Computed values

N at the O site near the GaN(0001) interface with Al2O3 on top, 4.7 Å from the Ga-face GaN (0001) interface (interface 1) into the amorphous Al2O3, bonded to 3 Al by TASK (remark: one site in one model; shallow levels aren't counted) -> equilibrium trap charge state with the Fermi level at Ev of GaN 0.00 e, favored charge state under n-type-limit conditions, EF = EC of GaN -1 e
short-circuited Mo(110)/Pca2_1-Hf0.5Zr0.5O2(001)/Mo(110) heterostructure, 8-cation-layer film, cation-ordered, strained bcc Mo electrodes matching the film, abrupt single domain, cubic fluorite taken as zero polarization, Al in place of Mo in the top electrode's first plane, the top interface at the tail of P by PBEsol on r2SCAN+rVV10 geometries (remark: not checked against measurements; an electrode reconstructed) -> Ez in the film (+z along the out-of-plane polarization) 1.2 MV/cm
α-cristobalite SiO2(101) with 4.9 single silanols per nm², O atom (in C10H24N3O3W; bonded to O and C) of the adsorbed product of the step O-W(NtBu)2(NMe2)* + O3 → O-W(NtBu)2(NMeCH2-OOOH)* (earlier: W(NtBu)2(NMe2)2 binds at O-H and loses NMe2 as HNMe2), coverage 0.61 per nm² by r2SCAN+rVV10 (remark: the product may have lower forms) -> d_O-O 1.43 Å, oxygen–carbon bond length 1.44 Å, height relative to the topmost heavy atom of the surface before adsorption 2.8 Å
amorphous gallium-zinc oxide (1:5 Ga:Zn), O atom (bonded to 1 Ga and 2 Zn; to 1 Ga and 3 Zn without the defect; 3.72 Å from the defect) at an O vacancy holding two H (charge 0; as two H on metals; the missing O was bonded to 4 Zn; nearest metals Zn at 1.6 Å, Zn at 2.1 Å, Zn at 2.1 Å, Zn at 2.7 Å and Zn at 3.5 Å) by r²SCAN (remark: such values missed their lab check; a learned potential made the glass; includes a lasting rearrangement of the glass) -> ¹⁷O quadrupole coupling C_Q (eQV_zz/h) 3.13 MHz, EFG asymmetry parameter η 0.84
isolated Si adatom on the bare InP(110) surface by PBEsol (remark: not checked against measurements; the adatom is metastable, as it's lower once it enters or rearranges the surface) -> energy of adsorption from the free atom (negative for stable adsorption) -3.239 eV
amorphous Si4O5N2, reaction Si-N + HBr → Si-Br + H-N of one molecule with one Si-N bond, at one 1.75 Å bond picked for a low product, with the attacked Si bonded to 2 O and 2 N, and the leaving N to 3 Si at angles of 88° and 137° to the bond by PBE0-D3(BJ) on r2SCAN+rVV10 geometries (remark: not checked against measurements; a learned potential made the glass) -> initial-state energy (molecule next to the bond) referenced to the free gas and the bare glass -0.31 eV
AlRu [Pm-3m], Hf diffusion by exchange with a vacancy, Al-site substitutional–vacancy pair, vacancy also on the Al site by PBEsol on r2SCAN geometries (remark: not checked against measurements; a structure wasn't relaxed in its final electronic state; the vacancy wasn't relaxed in its final electronic state; in the lowest pair an atom of Ru has filled the Al vacancy and left its own site empty) -> impurity–vacancy binding energy (positive if attractive) 0.07 eV
interstitial C atom close to the interface between SiO2 and 4H-SiC(1-100), within the a-SiO2 film, 1.0 Å away from interface no. 2, (1 C, 3 Si)-coordinated at net charge +2, (1 C, 2 Si)-coordinated at net charge -2 by HSE06 (remark: one site in one model; one charge is only metastable; includes a wider rearrangement of the stack; the defect moves or rebonds away from this site; not converged with the cell's size; this method missed its lab check) -> defect level (0/-1) above EV of 4H-SiC 3.97 eV, 0/-1 ionization level below the CBM of 4H-SiC -0.83 eV, 0/-1 trap level above the valence band edge of amorphous SiO2 6.44 eV, separation between the amorphous SiO2 conduction-band edge and the 0/-1 trap level, EC − Et 1.03 eV
gaseous Co(Me-amd)2, 10 Pa in 100 Pa of N2, Me-amd: N,N'-dimethylacetamidinate by unimolecular rate theory on PBE0-D3(BJ) (remark: the same calculation in ωB97M-V missed its lab check on main-group rates; a ground state's spin is unsure) -> decadic logarithm of the maximum total rate coefficient for single-step unimolecular decomposition in s⁻¹ at 100 °C -17.8, decadic logarithm of the maximum total rate coefficient for single-step unimolecular decomposition in s⁻¹ at 200 °C -9.8, decadic logarithm of the maximum total rate coefficient for single-step unimolecular decomposition in s⁻¹ at 300 °C -4.4, decadic logarithm of the maximum total rate coefficient for single-step unimolecular decomposition in s⁻¹ at 400 °C -0.7
Ge4SeS3 [P-1], I atom occupying a S lattice site (I_S), ordered alloy, Wyckoff position 2i, coordinated by 3 Ge at a mean distance of 2.43 Å, growth conditions minimizing its formation energy, μ_I = -1.06 eV and μ_S = -0.6 eV referenced to the elemental phases by r2SCAN+rVV10 with HSE06 band edges + a hydrogenic model with r2SCAN's band mass (remark: not converged with the cell's size; not checked against measurements) -> formation energy at the VBM for charge state 0 2.45 eV
diamond cubic Si, substitutional Au impurity adjacent to interstitial Na (Au_Si–Na_i), net spin moment: 0 μB for charge 0, 1 μB for charge -1, metastable defect configuration for charge 0 by HSE06 (remark: the spin is unsure; a lower electronic state was found; the carrier changes its orbital on the way; such barriers missed their lab check, and real ones can be far lower) -> classical electron capture barrier at charge 0 from the configuration coordinate diagram 0.38 eV, Marcus barrier for electron capture in charge state 0 0.11 eV
IrAl (CsCl prototype), Σ5 (310)[001] symmetric tilt GB, Mo on Ir site, one segregated atom for every 0.85 nm² of boundary by RPBE (remark: not checked against measurements) -> minimum segregation energy over all sites, relative to a substitutional site in bulk IrAl (negative if bound) 0.03 eV
F-terminated m-ZrO2(-111) (18.0 F nm⁻²), reaction Zr* + 4 F* + 2 CH3OH(g) → Zr vacancy + ZrF2(OCH3)2(g) + 2 HF(g) at a top Zr atom (originally bonded to 6 F; already out on the surface, 6.4 Å from its lattice site), 1.33 nm² cell of a rebuilt version of the surface by rev-vdW-DF2//r2SCAN+rVV10 (remark: r2SCAN+rVV10 missed its lab check on which materials etch; the surface has many rebuilt forms, and lower ones may exist; the surface is metastable, as it has a lower form) -> overall reaction energy, normalized per atom removed 2.78 eV
clean Pt(111), reaction OMe* → O* + CH3* (ligand's decomposition on a metal; following MeOH → OMe* + H), periodic surface cell, 1.07 nm² by rev-vdW-DF2//r2SCAN+rVV10 (remark: not checked against measurements; its electronic state is in doubt) -> reaction energy -0.05 eV
amorphous mixed oxide of indium, gallium and zinc in the atomic proportions 1:4:1, Ga atom (bonded to 4 O; 3.96 Å from the defect) at an O vacancy (charge 0; the missing O was bonded to 3 In and 1 Ga; nearest metals Ga at 1.6 Å, In at 1.8 Å, In at 2.6 Å, In at 2.7 Å and Ga at 3.2 Å) by LAK on r2SCAN geometries (remark: such values missed their lab check; a learned potential made the glass) -> C_Q(⁷¹Ga) 26.8 MHz
amorphous indium-gallium oxide (2:1 In:Ga), In atom (bonded to 6 O; 2.43 Å from the defect) at interstitial H (charge +1; as a hydroxyl; nearest metals In at 2.4 Å, In at 2.4 Å, In at 2.7 Å, Ga at 2.7 Å and Ga at 2.9 Å) by LAK on r2SCAN geometries (remark: such values missed their lab check, which had only other elements; a learned potential made the glass) -> quadrupole coupling constant C_Q of ¹¹⁵In 238 MHz
diffusion of the pair of substitutional Co and a vacancy on Si sites along the (114)[1-10] symmetric tilt grain boundary in C11b WSi2 by r²SCAN (remark: not checked against measurements) -> activation energy for migration along [1-10] 2.20 eV, activation energy for migration along [22-1] 4.26 eV, lowest activation energy for migration along the boundary minus that in the bulk 1.69 eV, migration barrier in the easiest direction minus the bulk's, plus the segregation energy -2.57 eV
Cu2O [Pn-3m], interstitial Pd (Pd_i), at the energy minimum of the migration path by PBEsol (remark: a rival form or path lies close; not checked against measurements) -> lowest eigenvalue of the elastic dipole tensor in charge state 0 (positive for lattice expansion) 1.4 eV, middle principal value of the elastic dipole tensor Pij at q = 0 (positive = expands the crystal) 2.3 eV, elastic dipole tensor, max. principal value (q = 0, > 0 for expansion) 7.1 eV
amorphous In-Zn oxide (In:Zn = 1:5), Zn atom (bonded to 4 O at 1.92 to 2.07 Å) (the lower in coupling of 2 such), defect-free, quenched sample 6 by r2SCAN with semicore states (remark: such values missed their lab check; a learned potential made the glass) -> nuclear quadrupole coupling constant C_Q of ⁶⁷Zn 17.5 MHz
monoclinic ZrO2, Nb atom occupying a Zr lattice site adjacent to a Sr atom occupying a Zr lattice site (Nb_Zr–Sr_Zr), charge -2, spin 1/2, about C1 symmetry, nucleus: Zr with 7 O at 2.06 to 2.27 Å, 3.41 Å from the atom with the most spin by HSE06 (remark: not checked against measurements) -> ⁹¹Zr quadrupole coupling constant CQ -23.5 MHz, EFG asymmetry parameter η 0.10
Si-terminated C49-TiSi2(021) with one Ti atom 4.2 Å below the surface replaced by S, cell axes a < c < b, S moves off the lattice site on relaxation by r2SCAN+rVV10 on rescaled rev-vdW-DF2 geometries (remark: the same calculation in rev-vdW-DF2 missed its lab check on pure metals; the real surface would probably be partly covered by its own adatoms; reference state: metastable, as a structure with a displaced host atom lies lower) -> seg. energy (ref. like site at depth 4.5 Å, negative favors this site) 0.46 eV
m-HfO2, Zr atom occupying a Hf lattice site adjacent to interstitial N (Zr_Hf–N_i), charge +2, spin 1/2, about C1 symmetry, nucleus: Hf with 7 O at 2.02 to 2.24 Å and 1 N at 2.59 Å, 2.59 Å from the atom with the most spin by DD-PBE0 on HSE06 geometries (remark: the isotropic part lacks core polarization) -> isotropic hyperfine coupling constant of ¹⁷⁷Hf 11.8 MHz, dipolar ¹⁷⁷Hf hyperfine coupling constant T (A∥ = a_iso + 2T) 0.85 MHz
interstitially dissolved H in the subsurface region of Ti5Si3(0001) terminated by Si and Ti, 5 H adatoms per cell (10.4 nm⁻²), the most weakly bound one moved to its preferred site between 2.15 and 4.3 Å deep while the rest remain adsorbed by rev-vdW-DF2 -> maximal host-lattice displacement u_max produced jointly by all H atoms in the cell 0.23 Å, host deformation energy E_def (per cell, all H atoms combined) 0.31 eV
amorphous mixed oxide of indium, gallium and zinc in the atomic proportions 2:1:3, Zn atom (bonded to 4 O; 2.58 Å from the defect) at an O vacancy (charge +2; the missing O was bonded to 2 In and 2 Zn; nearest metals Zn at 1.8 Å, In at 2.6 Å, Zn at 2.6 Å, In at 2.7 Å and In at 3.4 Å) by HSE06 on r2SCAN geometries (remark: such values missed their lab check; a learned potential made the glass; includes a lasting rearrangement of the glass) -> nuclear quadrupole coupling constant C_Q of ⁶⁷Zn 18.9 MHz
an extra Nb atom in amorphous Ti35Al15N50, relaxed from the largest voids, mean over sites by RPBE on r2SCAN geometries (remark: not checked against measurements; a learned potential made the glass; an estimate, as the glass settled further at some sites) -> dissolution energy relative to bulk Nb 0.52 eV
CH2CH(CH2)O* dissociation to CH2CHCH2* + O* at the (100) surface of iridium by rev-vdW-DF2 (remark: not checked against measurements) -> energy of reaction with all species adsorbed separately -0.24 eV
additional zirconium atom in the amorphous Zr41Si11N48 matrix, initially placed in the largest voids and relaxed, averaged over sites by PBEsol on r2SCAN geometries (remark: not checked against measurements; a learned potential made the glass; the glass settled further at some sites) -> dissolution energy relative to bulk Zr -1.01 eV
adsorbed Co monomer at a type-B step (triangular microfacet) on Ni(111) by transition-state theory on RPBE (remark: the same calculation in r2SCAN+rVV10 missed its lab check on barriers; the adatom is metastable, as it's lower once it enters or rearranges the surface; the prefactor is assumed, and may be tenfold off; only a scale, as the barrier is under 3 kT) -> kex,down per path (T = 400 °C) 1.3e+11 s⁻¹
wurtzite-type AlN with strontium substituted on 4.17% and titanium on 4.17% of the cation sites, stress-free, one Al44Sr2Ti2N48 SQS, most favourable unconstrained ferroelectric reversal path identified in a cell of 48 f.u. by r²SCAN (remark: not checked against measurements) -> polarisation switching barrier 77.8 meV per formula unit
amorphous indium-gallium oxide (1:2 In:Ga), O atom (bonded to 3 In and 1 Ga; 3.69 Å from the defect) at interstitial H (charge +1; as a hydroxyl; nearest metals Ga at 2.3 Å, In at 2.4 Å, In at 2.6 Å, Ga at 2.7 Å and In at 2.9 Å) by HSE06 on r2SCAN geometries (remark: such values missed their lab check; a learned potential made the glass) -> ¹⁷O quadrupole coupling C_Q (eQV_zz/h) 1.42 MHz
reaction Ru(dmbd)(CO)3* → Ru(CH3C(CH2)C(CH2)CH2)(CO)3* + H* on Ru(10-15) precovered with 5.9 O per nm², 1.69 nm² cell, dmbd: 2,3-dimethylbutadiene by harmonic transition-state theory on RPBE//rev-vdW-DF2 (remark: the barrier may be too high, as the path starts above the reactants' lowest state; the layer rearranges into a higher form than its reference, and a lower one may exist; the search may have missed a lower arrangement of the layer; may be too fast, as any rise to the separated fragments isn't counted) -> log10 of the forward rate coefficient in s⁻¹ at 200 °C -1.7, log10 of the forward rate coefficient in s⁻¹ at 300 °C 0.8, log10 of the forward rate coefficient in s⁻¹ at 400 °C 2.6, log₁₀ of the reaction probability per gas-surface collision at 300 °C, without blocking by the layer -18.7
aqueous cleavage of the Ge-Ge bond of GeH-Ge at a corner of a ten-atom cage cut from germanium and capped with H, as on a (111) face (a cluster model of germanium) by water, 3 additional explicit water molecules, pure water, direct pathway without an adduct by B3LYP-D4/C-PCM (remark: this method missed its lab check; rough, as its top isn't a saddle; ωB97M-V's barriers for Ge and SiGe are far above those from measured etch rates) -> ΔG at 25 °C from the lower to the upper of the two points defining the ωB97M-V barrier 170.4 kJ mol⁻¹